PBEsol+D3(BJ) run on Mg5CdTeS2Se3 (Pmm2) finished: heat of formation = -1.15 eV atom⁻¹